Computed values

V4MnRu (P4/mmm) by AM05 => calculated band gap 0.00 eV
MgHgZn2TeSe3 (Cc) by HSE12s => calculated band gap 1.75 eV
SnAgSb (P3m1) by DFT-LDA => calculated band gap 0.00 eV
Al2TiY3O9 (P-3m1) by HSE06 hybrid DFT => calculated band gap 0.00 eV